| formula | space group | system | theory | remark | mass-weighted lattice relaxation ΔQ between the +2 and +1 charge states [amu^½ Å] | largest atom displacement on changing charge state, +2/+1 [angstrom] |
|---|---|---|---|---|---|---|
| monoclinic IGZO | P2/m | aluminum replacing zinc paired with a vacant oxygen site (Al_{Zn}–Va_{O}), ordered-cation cell, O site, neighbours 3 In + 1 Zn, d_avg = 2.12 Å, M = 1 μB (q = +2), M = 0 μB (q = +1), metastable at q = +1 | DFT-r2SCAN | one charge is never the lowest (negative U); the pair isn't bound at some charges | 3.40 | 0.18 |